DFT results

Within r²SCAN, La2MgNi2(110) [P4/mbm] (nonmagnetic calculation) is found to have a work function of 3.00 eV.
The (201) surface of Th5Rh2 [C2/c] was studied in r²SCAN, where its work function equals 3.24 eV.